crystal; symmetry; case; functional; calculated band gap [eV]; observed
ZrWMo; I4mm; -; DFT (LDA); 0.00; -
rock-salt tantalum carbide; Fm-3m; +2.25% [001]/[110] shear strain; HSE12s; 0.00; -
GaAl3Sb4; P3m1; -; DD-PBE0; 0.91; -
IrBiSe; P2_13; -; vdW-DF3-opt1; 0.53; -
Ir2Si3; P63/mmc; -; DFT-HSE06; 0.00; -
Si2Ge3C; Cm; -; DFT-r2SCAN; 0.00; -
PdTeO3; P2_1/m; -0.5% equibiaxial strain in (001); mBJ; 1.05; -
2H-aluminum phosphide; -; (0001) in-plane biaxial strain of +2%, no out-of-plane cell relaxation; DFT-HSE06; 2.66; unstrained AlP (F-43m): band gap = 2.45 eV (300 K)
Ca2IrInN; P4/mmm; -; optB86b-vdW; 0.00; -
Ga2Al3P3Sb2; R3m; -; DFT-HSE06; 0.50; -
InCl2I; C2/m; -; CAM-B3LYP; 6.26; -
SrHOI; P6_3mc; -1% equibiaxial strain in (0001); N12-SX; 4.66; -
LaPtCu2; R3m; -; DFT-HSE06; 0.00; -
Na2TlInCl4; P2/m; in the unit cell of Na2TlInBr4; revM06; 5.05; -
CaBiO2I; Cmcm; -; DFT-r2SCAN; 3.32; -
Cs2CuAuI6; I4/mmm; -; PBE0; 2.13; -
SnGe7C4; P3m1; +1% uniaxial strain along [11-20], other dimensions held; DFT-HSE06; 0.00; -
ScAuO2; R-3m; -; DFT-r2SCAN; 2.21; -
GeSiC; P3m1; -; HSE12s; 0.00; -
Hg2InAlI4; P1; -; HISS; 1.83; -
BaCaS2; R-3m; +0.8% equibiaxial strain in (0001); DFT-HSE06; 3.06; -
tantalum nitride (TaN); P-62m; -; OFR2; 0.00; band gap = 0 eV (ε, hexagonal, a metal, no gap)
CaTlSbBr2F4; C2; -; DFT-HSE06; 3.91; -
bismuth tungstate (Bi2WO6); Aea2; -1.5% strain applied along the [010] axis; GW (G0W0@HSE06); 3.73; -
Lu4SnN2S; P-6m2; in the unit cell of Sc4SnN2S; r2SCAN+SOC; 0.00; -
ramsdellite TiO2; Pnma; +1.2% biaxial strain in the (100) plane; GFN1-xTB (tight binding); 1.97; unstrained TiO2 (phase not stated): band gap = 3.0 eV (298 K)
Ag2GeS2Te; Imm2; -; DFT-HSE06; 0.97; -
Bi2As2STe5; R3m; -; DFT-r2SCAN; 0.56; -
AlB2-type vanadium diboride; -; +3% [0001]/[1-100] shear strain; TPSS; 0.00; unstrained VB2 (P6/mmm): band gap = 0 eV (a metal, no gap)
GaAlBSb3; Imm2; -; LAK; 0.30; -
Ca2HfZrO6; C2/m; -; HISS+SOC; 5.50; -
ScVSi; P4/nmm; -; optB88-vdW; 0.00; -